EAM (force field) run on (100)-oriented Cu4Al3 surface (space group C2/m, #12), thickness t = 4.2 Å finished: surface energy = 1.45 J/m2
PET-MAD-S 1.6 (machine-learned potential) run on (11-20)-oriented PtCu surface (space group P-6m2, #187), thickness t = 4.1 Å finished: surface energy = 2.07 J/m2
PBE run on (010)-oriented β-NaAlO2 surface, thickness t = 7.1 Å finished: surface energy = 1.36 J/m2
PET-OMat-S+D3(BJ) (machine-learned potential) run on layered hexagonal AlN (space group P63/mmc), (10-10) surface, 11.4 Å film finished: surface energy = 2.34 J/m2
MACE-MPA-0 (machine-learned potential) run on (001)-oriented perovskite LaLuO3 surface, thickness t = 11.6 Å finished: surface energy = 1.19 J/m2
MACE-MPA-0 (machine-learned potential) run on (11-20)-oriented TaNbC2 surface (space group P-6m2, #187), thickness t = 9.2 Å finished: surface energy = 2.28 J/m2
PBE run on B2 HfRu (space group Pm-3m), (110) surface, 6.8 Å film (remark: doubtful: it includes the strain energy of another functional's geometry) finished: surface energy = 2.36 J/m2
PBE run on (111)-oriented AuCu3-type ScPd3 surface, thickness t = 4.6 Å (remark: doubtful: it includes the strain energy of another functional's geometry) finished: surface energy = 1.43 J/m2
r2SCAN run on (11-20)-oriented InGa4As4Sb surface (space group R3m, #160), thickness t = 8.3 Å (remark: doubtful: it includes the strain energy of another functional's geometry) finished: surface energy = 0.57 J/m2
PBEsol run on (110)-oriented zinc-blende GaP surface, thickness t = 3.9 Å finished: surface energy = 0.70 J/m2; vs experiment: surface energy = 1.5 J/m² (single crystal, (110) face, indentation bend fracture)
r²SCAN+D3(BJ) run on (010)-oriented M'-YTaO4 surface, thickness t = 16.6 Å finished: surface energy = 1.02 J/m2
PET-MAD-S 1.6 (machine-learned potential) run on alpha-KHF2 (space group I4/mcm), (100) surface, 14.0 Å film finished: surface energy = 0.29 J/m2
r2SCAN run on (110)-oriented B3 TiC surface, thickness t = 6.7 Å (remark: doubtful: it includes the strain energy of another functional's geometry) finished: surface energy = 2.09 J/m2; vs experiment: TiC (Fm-3m): mean surface energy = 1.19 J/m² (face)
EAM (force field) run on MoFe (space group Cmme), (010) surface, 4.2 Å film finished: surface energy = 1.77 J/m2
RPBE run on Li2O (space group Fm-3m), (111) surface, 7.9 Å film finished: surface energy = 0.53 J/m2
r2SCAN run on (10-10)-oriented NbMo2 surface (space group P-3m1, #164), thickness t = 7.7 Å finished: surface energy = 3.06 J/m2
PBEsol+D3(BJ) run on (11-20)-oriented CdZnTe2 surface (space group R3m, #160), thickness t = 4.4 Å (remark: doubtful: it includes the strain energy of another functional's geometry) finished: surface energy = 0.49 J/m2
PBE run on (11-20)-oriented hcp Pt surface (space group P6_3/mmc, #194), thickness t = 8.3 Å finished: surface energy = 1.82 J/m2; vs experiment: Pt (Fm-3m): mean surface energy = 2.28 J/m² (at the melting point)
LDA run on (010)-oriented TaNbP2 surface (space group Imm2, #44), thickness t = 5.0 Å (remark: doubtful: it includes the strain energy of another functional's geometry) finished: surface energy = 3.23 J/m2
r2SCAN run on TiSiC2 (space group P3m1), (11-20) surface, 8.0 Å film finished: surface energy = 2.13 J/m2
r2SCAN run on (100)-oriented La2Ni2In surface (space group P4/mbm, #127), thickness t = 3.8 Å finished: surface energy = 0.99 J/m2
PBEsol run on (110)-oriented Pt2Mo-type VNi2 surface (space group Immm, #71), thickness t = 4.1 Å finished: surface energy = 2.44 J/m2
RPBE run on (110)-oriented zinc-blende AlAs surface, thickness t = 18.1 Å (remark: doubtful: it includes the strain energy of another functional's geometry) finished: surface energy = 0.61 J/m2
optB86b-vdW run on (110)-oriented rock-salt ScS surface (space group Fm-3m, #225), thickness t = 5.5 Å (remark: doubtful: it includes the strain energy of another functional's geometry) finished: surface energy = 1.26 J/m2
MACE-MPA-0+D3(BJ) (machine-learned potential) run on (010)-oriented Cd3ZnO4 surface (space group C2/m, #12), thickness t = 4.9 Å finished: surface energy = 1.36 J/m2
PET-OMat-S (machine-learned potential) run on HfVN2 (space group Pmmn), (001) surface, 10.2 Å film finished: surface energy = 1.74 J/m2
PET-OMAD-S (machine-learned potential) run on (110)-oriented Ti2ZrCN2 surface (space group I4/mmm, #139), thickness t = 8.8 Å finished: surface energy = 1.26 J/m2
PBE+D3(BJ) run on (010)-oriented α-Ga surface, thickness t = 15.5 Å (remark: doubtful: it includes the strain energy of another functional's geometry) finished: surface energy = 1.13 J/m2; vs experiment: Ga (Cmce): mean surface energy = 0.77 J/m² (293 K)
PBE run on (010)-oriented Sc3CoC4 surface (space group Immm, #71), thickness t = 8.6 Å (remark: doubtful: it includes the strain energy of another functional's geometry) finished: surface energy = 2.29 J/m2
MACE-MPA-0 (machine-learned potential) run on (010)-oriented CoCuAl2 surface (space group Cmmm, #65), thickness t = 5.6 Å finished: surface energy = 1.70 J/m2
r2SCAN run on (11-20)-oriented PtSeTe surface (space group P3m1, #156), thickness t = 3.9 Å (remark: doubtful: it includes the strain energy of another functional's geometry) finished: surface energy = 0.53 J/m2
PET-OMat-S (machine-learned potential) run on (110)-oriented Fe5Co4Ni surface (space group P4/mmm, #123), thickness t = 7.9 Å finished: surface energy = 2.17 J/m2